Task: estimate the r2SCAN+rVV10 result for MgScInCl₆ (#163).
Answer: basal-plane hole effective mass 1.1 m_0 and hole mass parallel to the c-axis 0.57 m_0

Task: estimate the r2SCAN+rVV10 result for Cs₃YPu₂Se₆ (#12).
Answer: effective mass of holes in the b direction 46 m_0

Task: estimate the r2SCAN result for Na₂UTiO₆ (#146).
Answer: basal-plane hole effective mass 3.2 m_0

Task: estimate the r2SCAN+rVV10 result for KVOBr₄ (#5).
Answer: hole effective mass at 2° from the c axis 1.1 m_0, m* of holes at 2° from the normal to (100) 7.0 m_0 and effective mass of holes in the b direction 31 m_0

Task: estimate the r2SCAN+rVV10 result for NaLiCaCl₄ (#74).
Answer: hole effective mass along a 0.88 m_0 and hole mass parallel to the c-axis 7.5 m_0

Task: estimate the r2SCAN+rVV10 result for K2CaSn2S4 (C2/m).
Answer: effective mass of holes in the b direction 0.62 m_0, effective hole mass along a direction tilted 2° from the normal to the a–b plane 0.76 m_0 and hole effective mass at 2 degrees from the crystallographic a direction 3.3 m_0

Task: estimate the r2SCAN+rVV10 result for Cs5AsP4Se12 (P42/m).
Answer: basal-plane hole effective mass 5.5 m_0 and hole mass parallel to the c-axis 0.87 m_0

Task: estimate the r2SCAN+U result for Sr₂AcCoO₅ (#140).
Answer: basal-plane hole effective mass 1.6 m_0 and hole mass parallel to the c-axis 3.2 m_0

Task: estimate the r2SCAN+rVV10 result for C₆H₂F₄ (#15).
Answer: m* of holes at 5° from the normal to (100) 1.2 m_0 and hole effective mass at 5° from the c axis 47 m_0

Task: estimate the r2SCAN+rVV10 result for RbSc5Te8 (C2/m).
Answer: effective mass of holes in the b direction 0.18 m_0, m* of holes at 6° from the normal to (100) 0.38 m_0 and hole effective mass at 6° from the c axis 1.1 m_0

Q: What does r2SCAN give for Sn(SeO₃)₂ (#14)?
A: The hole effective mass at 10 degrees from the crystallographic a direction is 2.6 m_0, the effective mass of holes in the b direction is 3.1 m_0 and the effective hole mass along a direction tilted 10° from the normal to the a–b plane is 5.3 m_0.

Q: What does r2SCAN+rVV10 give for Tl₄Sc₃NpTe₈ (#166)?
A: The basal-plane hole effective mass is 0.36 m_0 and the hole mass parallel to the c-axis is 0.17 m_0.